{"formula": "gaseous Ru(allyl)Br(CO)", "case": "name: (allyl)bromo(carbonyl)ruthenium", "xc": "ωB97M-V//ωB97X-D3(BJ)", "cation relaxation energy (E_relaxed − E_neutral geometry) [eV]": -0.34, "ΔE for anion relaxation from the neutral equilibrium structure [eV]": -0.98}
{"formula": "gaseous MnI(CO)3", "case": "name: tricarbonyliodomanganese", "xc": "ωB97M-V//ωB97X-D3(BJ)", "remark": "a ground state's spin is unsure", "cation relaxation energy (E_relaxed − E_neutral geometry) [eV]": -2.15, "ΔE for anion relaxation from the neutral equilibrium structure [eV]": -0.27}
{"formula": "gaseous LuH", "case": "name: lutetium monohydride", "xc": "ωB97M-V//ωB97X-D3(BJ)", "cation relaxation energy (E_relaxed − E_neutral geometry) [eV]": -0.02}
{"formula": "gaseous SnCl(OH)3", "case": "name: chlorotrihydroxotin", "xc": "ωB97M-V//ωB97X-D3(BJ)", "cation relaxation energy (E_relaxed − E_neutral geometry) [eV]": -1.11, "ΔE for anion relaxation from the neutral equilibrium structure [eV]": -1.23}
{"formula": "gaseous TiCpF3", "case": "name: (cyclopentadienyl)trifluorotitanium", "xc": "ωB97M-V//ωB97X-D3(BJ)", "cation relaxation energy (E_relaxed − E_neutral geometry) [eV]": -0.49, "ΔE for anion relaxation from the neutral equilibrium structure [eV]": -0.74}
{"formula": "gaseous Hf(NEt2)", "case": "name: (diethylamido)hafnium", "xc": "ωB97M-V//ωB97X-D3(BJ)", "cation relaxation energy (E_relaxed − E_neutral geometry) [eV]": -0.15}
{"formula": "gaseous FeBr", "case": "name: iron monobromide", "xc": "ωB97M-V//ωB97X-D3(BJ)", "remark": "a ground state's spin is unsure", "cation relaxation energy (E_relaxed − E_neutral geometry) [eV]": -0.15, "ΔE for anion relaxation from the neutral equilibrium structure [eV]": -0.04}
{"formula": "gaseous GaH2(NMe2)", "case": "name: (dimethylamido)dihydridogallium", "xc": "ωB97M-V//ωB97X-D3(BJ)", "cation relaxation energy (E_relaxed − E_neutral geometry) [eV]": -0.38}
{"formula": "gaseous Rh(CO)(PF3)", "case": "name: carbonyl(trifluorophosphine)rhodium", "xc": "ωB97M-V//ωB97X-D3(BJ)", "remark": "spin-contaminated", "cation relaxation energy (E_relaxed − E_neutral geometry) [eV]": -0.58}
{"formula": "gaseous AuCl(N2)", "case": "name: chloro(dinitrogen)gold", "xc": "ωB97M-V//ωB97X-D3(BJ)", "cation relaxation energy (E_relaxed − E_neutral geometry) [eV]": -0.02, "energy of the optimised anion (weakly bound fragments) relative to the anion at the neutral geometry [eV]": -0.93}
{"formula": "gaseous HfH2", "case": "name: hafnium dihydride", "xc": "ωB97M-V//ωB97X-D3(BJ)", "remark": "spin-contaminated", "cation relaxation energy (E_relaxed − E_neutral geometry) [eV]": -0.25, "ΔE for anion relaxation from the neutral equilibrium structure [eV]": -0.05}
{"formula": "gaseous IF5", "case": "name: iodine pentafluoride", "xc": "ωB97M-V//ωB97X-D3(BJ)", "cation relaxation energy (E_relaxed − E_neutral geometry) [eV]": -0.47, "ΔE for anion relaxation from the neutral equilibrium structure [eV]": -1.97}